Computed values

1. antimony sulfide in P21/m, No. 11, freestanding sheet, 2 layers thick: HSE06+D3(BJ) E_vac − E_VBM 5.4 eV